crystal  space group  functional  ⟨ε_2^inter⟩ (800–2500 nm)
Ir4PdIn5  P4/mmm  r2SCAN meta-GGA  22
MgZrGa  I4/mmm  r2SCAN meta-GGA  25
ScPd12Sn3  P4/mmm  r2SCAN meta-GGA  45
LaMg6In2  P4/mmm  r2SCAN meta-GGA  50